Calculated properties

Sr5OSe4 [I4/mmm]
functional: PBEsol
formation energy: -2.09 eV/atom

2H-SiC [P63mc], initialized in the wurtzite phase
functional: r2SCAN
remark: doubtful: it includes the strain energy of another functional's geometry
formation energy: -0.36 eV/atom
measured: SiC (β, cubic, F-43m): formation enthalpy -65.3 kJ/mol, or -0.338 eV/atom (298 K)

NaAg2NbS4 [I-42m]
functional: SevenNet-l3i5 (machine-learned potential)
formation energy: -0.65 eV/atom

Hg3SeTe2 [I-4m2]
functional: SevenNet-0 (machine-learned potential)
formation energy: -0.19 eV/atom

InBAsSb [Pmm2]
functional: PET-OMat-S (machine-learned potential)
remark: doubtful: it relaxed to a cell whose proportions differ from the given one's by over 8%
formation energy: 0.27 eV/atom

HfWCTi [R3m]
functional: PBEsol
formation energy: -0.22 eV/atom

Ge3SnTi2O9 [P4/mmm]
functional: r2SCAN
remark: doubtful: it includes the strain energy of another functional's geometry
formation energy: -1.79 eV/atom

InGaAlSb3 [P3m1]
functional: r2SCAN
remark: doubtful: it includes the strain energy of another functional's geometry
formation energy: -0.22 eV/atom

WSiC2 [R3m]
functional: r2SCAN
remark: doubtful: it includes the strain energy of another functional's geometry
formation energy: 0.25 eV/atom

Mn3ZnTe4 [P-43m]
functional: PBEsol
formation energy: 0.03 eV/atom

CaSrTi2O6 [Pmm2]
functional: optB86b-vdW
remark: doubtful: it includes the strain energy of another functional's geometry
formation energy: -3.39 eV/atom

CoAl [R-3m], FM
functional: rSCAN
remark: doubtful: it includes the strain energy of another functional's geometry
formation energy: -0.18 eV/atom
measured: CoAl (B2, Pm-3m): formation enthalpy -108.4 kJ/mol

ordered Mg0.5Cd0.5Se [R3m]
functional: LDA
formation energy: -0.87 eV/atom

Mg4CoPt4Sn6 [R3m]
functional: PBE
formation energy: -0.51 eV/atom

Fe3Co2Ni [P4/mmm]
functional: PET-OMat-S (machine-learned potential)
formation energy: -0.01 eV/atom

MgCd5O6 [P3m1]
functional: PBE
formation energy: -1.25 eV/atom

Sr3Ru2O7 [I4/mmm]
functional: PBEsol
formation energy: -2.08 eV/atom

ordered PtS0.5SeTe0.5 [P3m1]
functional: LDA
formation energy: -0.04 eV/atom

Ti3Ta2VN6 [Amm2]
functional: PET-OMat-S (machine-learned potential)
formation energy: -1.40 eV/atom

AuGa [Pnma]
functional: PET-MAD-S 1.6 (machine-learned potential)
formation energy: -0.21 eV/atom

ordered Cd0.25Hg0.75S0.5Se0.5 [P3m1]
functional: PBE
remark: doubtful
formation energy: -0.32 eV/atom

WMoSe4 [P-6m2]
functional: PET-MAD-S 1.6+D3(BJ) (machine-learned potential)
formation energy: -0.69 eV/atom

Ga3AlIn2N6 [P31m]
functional: PBE
remark: doubtful: it includes the strain energy of another functional's geometry
formation energy: -0.53 eV/atom

Ga2SeS [R3m]
functional: PBE+D3
formation energy: -0.65 eV/atom